Computed values

NH3 + O → NH2 + OH reaction with all species adsorbed on Ni(111) by harmonic transition-state theory on optB88-vdW//rev-vdW-DF2 (remark: the same calculation in rev-vdW-DF2 missed its lab check on barriers; a lower minimum lies just before the saddle) → log10 of the forward rate constant in s⁻¹ (200 °C, per site at unit coverages) 3.1, log10 of the forward rate constant in s⁻¹ (300 °C, per site at unit coverages) 4.8, log10 of the forward rate constant in s⁻¹ (400 °C, per site at unit coverages) 6.1
AlMeCl2 adsorbed on hydroxylated α-Al2O3(0001), with 15.3 bridging OH per nm², adsorbed without dissociation, 0.73/nm² by r2SCAN+rVV10 → net Bader charge on the adsorbate 0.05 e, vacuum level shift on adsorption 1.08 eV
beta-silicon nitride (P63/m, No. 176), Pt_Si, overall spin moment 0 μB when the defect charge is -2, 1 μB when it is -3 by DD-r2SCAN (remark: the spin is unsure) → mass-weighted displacement ΔQ between the charge states (-2/-3) 4.43 amu^½ Å, largest displacement of an atom between the charge states (-2/-3) 0.58 Å
Ge dangling bond backed by two Si and one Ge near the interface of SiO2 on relaxed Si0.5Ge0.5(001), 1.4 Å deep in Si0.5Ge0.5, measured from interface 1 by HISS (remark: one site in one model; shallow levels aren't counted) → stable charge with the Fermi level at the VBM of Si0.5Ge0.5 1 e, stable charge with the Fermi level at the CBM of Si0.5Ge0.5 -1 e
Ga2PdY (Cmcm, No. 63), r2SCAN-relaxed structure, a < c < b by LAK + Boltzmann transport with a constant mean free path (remark: not checked against measurements) → transverse orbital magnetoresistance Δρ/ρ (averaged over three axes, with field times mean free path at 100 T nm) 0.74 %, transverse orbital magnetoresistance Δρ/ρ (averaged over three axes, with field times mean free path at 1000 T nm) 24 %, longitudinal orbital magnetoresistance Δρ/ρ (averaged over three axes, with field times mean free path at 100 T nm) 0.27 %, longitudinal orbital magnetoresistance Δρ/ρ (averaged over three axes, with field times mean free path at 1000 T nm) 8.4 %
AlN(10-10) with NH2 and H coadsorbed one per site on all first-layer Al and N atoms respectively, band of the N-C stretch of CH3 bonded to N (mixed with the N-C stretch of CH2 bonded to C and N; skeletal bend at Hf bonded to five N; the highest in wavenumber of 3 such; one mode per cell) at the reacting site after the step N-H* + Hf(NEtMe)4 → N-Hf(NEtMe)3* + HNEtMe, A_cell = 0.9 nm² by r2SCAN+rVV10 (remark: noisy force constants; the product may have lower forms) → harmonic wavenumber 1139 cm-1
bare W(110), reaction [S]* + HfCl4 → Cl* + [S]HfCl3* at a full inhibitor layer of butanethiol (bound by BuSH → C4H9* + S* + ½ H2; 2.7 per nm²), 1.48 nm² cell, gas at 10 Pa by transition-state theory on r2SCAN+rVV10 (remark: not checked against measurements; an unconfirmed saddle; the product can fall back, so it assumes a further step that takes 1 s; the top may be a constrained point on the way into the layer; with estimated vibrations) → log10 of the net rate per site in s⁻¹, ignoring competing reactions (150 °C) -7.3, log10 of the net rate per site in s⁻¹, ignoring competing reactions (250 °C) -8.6, log10 of the net rate per site in s⁻¹, ignoring competing reactions (350 °C) -9.4
the reaction CH3NCH* → CH3N* + CH* on Al-terminated RuAl(100) by harmonic transition-state theory on RPBE//rev-vdW-DF2 → log10 of the forward rate constant in s⁻¹ (200 °C) -3.3, log10 of the forward rate constant in s⁻¹ (300 °C) -0.3, log10 of the forward rate constant in s⁻¹ (400 °C) 1.8, log10 of the backward rate constant in s⁻¹ (300 °C, per site at unit coverages) 6.5